LDA on r2SCAN+rVV10 geometries predicts that a free-standing (001) film of 6 cation layers cut from monoclinic (P21/c) Hf0.5Zr0.5O2 (Hf and Zr in alternate planes, in-plane lattice relaxed, with areas as cut, bare) (remark: not checked against measurements) has a parent bulk phase energy with the monoclinic (P21/c) bulk set to zero of 0.3 meV per cation.
HSE06 on r2SCAN+rVV10 geometries predicts that a slab model of the tetragonal ZrO$_{2}$ (001) surface (P42/nmc, free-standing, 6 cation layers) (nitrogen incorporated at both surfaces, 1 × (2 N replacing 3 O) per side in each 26 Å² surface cell, axes of the 3.6 × 3.6 × 5.2 Å cell) (remark: not checked against measurements) has a parent bulk phase energy with the monoclinic (P21/c) bulk set to zero of 95.3 meV per cation.
r2SCAN on r2SCAN+rVV10 geometries predicts that a freestanding polar orthorhombic (Pmn2_1) HfO$_{2}$ (101) slab with 4 cation layers (hkl for a 3.4 × 5.1 × 3.8 Å cell, adsorbate-free, P+ and P− faces assigned as cut) (remark: not checked against measurements) has a parent bulk phase energy with the monoclinic (P21/c) bulk set to zero of 125.0 meV per cation.